[DFT-LDA] LaBi2Pb intermetallic (P4/mmm) (remark: doubtful: the cell and its end members may not have kept one structure): mixing enthalpy with respect to Pm-3m LaPb3 and Pm-3m LaBi3 = 1.012 meV atom⁻¹
[EAM (force field)] FeW3 intermetallic (Fm-3m) (remark: without LO-TO splitting): maximum zone-center phonon frequency (no LO-TO splitting) = 228 1/cm